At the DFT (r2SCAN) level, interstitial oxygen near the interface between HfO$_{2}$ and Ge(001) (0.5 Å into the Ge from interface 1, the upper (001) face of Ge against HfO2, bonded to 2 Ge at charge +2, bonded to 1 Ge + 1 Hf at charge -2) (remark: one site in one model; one charge is only metastable; includes a wider rearrangement of the stack; not converged with the cell's size; the same calculation in HSE06 missed its lab check) shows a +2/+1 trap level above the germanium valence band edge of -0.03 eV, a +2/0 trap level above the germanium valence band edge of -0.12 eV and a +1/0 trap level above the germanium valence band edge of -0.21 eV.

According to DFT (r2SCAN), interstitial oxygen near the interface between GeO$_{2}$ and Ge(001) (at a depth of 5.2 Å in amorphous GeO$_{2}$ from interface 1, bonded to 1 Ge + 1 O for q = 0 and to 2 Ge for q = -2) (remark: one site in one model; one charge is only metastable; the defect moves or rebonds away from this site; its depth differs with its charge; the same calculation in HSE06 missed its lab check) has a 0/-2 trap level above the germanium valence band edge of -0.17 eV.